First-principles data

* 2H-Si, +1% biaxial strain parallel to (11-20): PBEsol calculated smallest direct gap 0.918 eV; vs observed: unstrained Si (Fd-3m): smallest direct gap = 3.4 eV (298 K, at Γ)